hydrogen interstitial near the heterointerface of an amorphous Al2O3 film on amorphous InGa3Zn2O8, 4.0 Å into the amorphous InGa3Zn2O8 from interface 1, bonded to 1 O at charge +1, bonded to 1 Ga + 1 Zn at charge -1 by TASK (remark: one site in one model; the glass itself may hold the carrier; includes a wider rearrangement of the stack; the same calculation in HSE06 missed its lab check) → thermodynamic transition level ε(+1/-1) relative to the valence band maximum of amorphous InGa3Zn2O8 2.63 eV
missing O atom near the interface of amorphous HfO2 with amorphous InGa3Zn2O8, 5.0 Å into the amorphous InGa3Zn2O8 from interface 1, at a site bonded to 2 Ga + 1 Zn by r2SCAN (remark: one site in one model; one charge is only metastable; the glass itself may hold the carrier; includes a wider rearrangement of the stack; a lower structure may be missing; the same calculation in HSE06 missed its lab check) → thermodynamic transition level ε(+2/0) relative to the valence band maximum of amorphous InGa3Zn2O8 2.59 eV